compound & symmetry & system & method & remark & result \\
\hline
intermetallic MnAlPb & P4/nmm, tetragonal & - & PBEsol+DMFT & - & calculated VBM–CBM gap 0.0 eV \\
intermetallic Sr4PdAg3 & R-3m, rhombohedral & - & PET-OMat-S (machine-learned potential) & - & compression modulus 32 GPa \\
Ruddlesden-Popper Ba4Zr3S10 & I4/mmm, tetragonal & under uniaxial strain of +1.5% in the [110] direction & r2SCAN+SOC & - & E_strain 1.604 meV/atom; σ_uniaxial (tensile > 0) 1.288 GPa \\
NaCaAs (sodium calcium arsenide) & F-43m, cubic & keeping the NaCaP lattice & hybrid DFT (HSE06) & - & average electron effective mass 0.54 m₀ \\
SmCoSn & P4/nmm & - & DFT-PBEsol & - & ΔE_f -0.4 eV/atom \\
intermetallic RhCoCdAl & F-43m, cubic & - & DFT (r2SCAN) & doubtful: the cells may be in different spin or electronic states, so their differences needn't come from the stated change & lowest zone-center optical phonon frequency (negative if imaginary) 190.1 cm⁻¹ \\
RbUF6 (rubidium uranium fluoride) & R-3, rhombohedral & - & PBEsol+SOC & - & net magnetization 0.1 Bohr magnetons per atom \\
intermetallic Co21NiPt2 & Immm, orthorhombic & under 6 GPa & DFT-PBEsol & - & cell parameter a 4.941 Å; b 6.969 Å; c 14.82 Å; density 10.97 g/cc; mean nearest-neighbour distance 2.438 Å; shortest Ni–X distance (X in the first shell) 2.413 Å \\